DFT results

## Rb2Cd2OSe2 (space group C2/m), neutral O vacancy, 28-atom cell, from the pure elements
GAM results
remark: doubtful: it includes the strain energy of another functional's geometry
formation energy: 2.35 eV

## Ga₆N₃P₂As (space group Pm), Va_N⁰ center (site 2 of 3), 24-site supercell, all Δμ = 0 relative to the elemental phases
PET-OMAD-S (machine-learned potential) results
formation energy: 2.29 eV